First-principles data

r²SCAN run on InGaZnO₄ in a low-density amorphous state at 5.24 g/cm³, In atom (neighbours O at 2.02, 2.05, 2.06 and 2.14 Å; nearest metal Zn at 3.15 Å; 2.72 Å from the defect) at interstitial H (charge 0; as H on metal; nearest metals Zn at 1.8 Å, In at 2.4 Å, Zn at 2.6 Å, In at 2.7 Å and Zn at 2.8 Å) (remark: a learned potential made the glass; the structure isn't a minimum in HSE06; this form is never the stable one in HSE06) finished: net s spin on the atom (in its PAW sphere) = -0.003 electrons, net p spin on the atom (in its PAW sphere) = -0.004 electrons, net d spin on the atom (in its PAW sphere) = 0.000 electrons
r²SCAN run on a-InGaZnO (In:Ga:Zn = 2:3:1), Zn atom (neighbours O at 1.93, 1.95, 1.95 and 2.29 Å; H at 1.75 Å; nearest metal Ga at 2.88 Å; 1.75 Å from the defect) at interstitial H (charge 0; as H on metal; nearest metals Zn at 1.8 Å, Ga at 2.2 Å, In at 2.5 Å, Ga at 3.2 Å and Ga at 3.4 Å) (remark: a learned potential made the glass; the structure isn't a minimum in HSE06; this form is never the stable one in HSE06) finished: net s spin on the atom (in its PAW sphere) = -0.008 electrons, net p spin on the atom (in its PAW sphere) = 0.002 electrons, net d spin on the atom (in its PAW sphere) = 0.048 electrons
LAK on r2SCAN geometries run on amorphous ternary oxide containing gallium and zinc in a mole ratio of 5 to 1, Ga atom (neighbours O at 1.90, 1.91 and 1.94 Å; H at 1.88 Å; nearest metal Zn at 2.77 Å; 1.88 Å from the defect) with the most spin in its sphere at an O vacancy holding one H (charge 0; as H on metal; the missing O was bonded to 3 Ga; nearest metals Ga at 1.8 Å, Ga at 1.9 Å, Ga at 2.8 Å, Ga at 2.9 Å and Zn at 3.4 Å) (remark: a learned potential made the glass; the structure isn't a minimum in HSE06; this form is never the stable one in HSE06) finished: net s spin on the atom (in its PAW sphere) = 0.098 electrons, net p spin on the atom (in its PAW sphere) = 0.082 electrons, net d spin on the atom (in its PAW sphere) = 0.006 electrons
HSE06 on r2SCAN geometries run on amorphous In-Ga oxide (In:Ga = 1:5), Ga atom (neighbours O at 1.86, 1.86, 1.89 and 1.89 Å; H at 2.07 Å; nearest metal In at 2.98 Å; 2.07 Å from the defect) at interstitial H (charge 0; as H on metal; nearest metals Ga at 2.1 Å, Ga at 2.1 Å, Ga at 2.6 Å, Ga at 3.0 Å and Ga at 3.1 Å) (remark: a learned potential made the glass; this form is never the stable one in HSE06) finished: net s spin on the atom (in its PAW sphere) = -0.007 electrons, net p spin on the atom (in its PAW sphere) = -0.003 electrons, net d spin on the atom (in its PAW sphere) = 0.012 electrons
r²SCAN run on a-InGaZnO (In:Ga:Zn = 1:3:6), H atom (neighbours Zn at 1.72 Å (which has 3 O), Zn at 1.76 Å (3 O); nearest O at 2.48 and 2.79 Å) at an O vacancy holding two H (charge +1; as two H on metals; the missing O was bonded to 4 Zn; nearest metals Zn at 1.8 Å, Zn at 2.1 Å, Zn at 2.5 Å, Zn at 2.8 Å and Ga at 3.4 Å) (remark: a learned potential made the glass; the structure isn't a minimum in HSE06; this form is never the stable one in HSE06) finished: net s spin on the atom (in its PAW sphere) = 0.081 electrons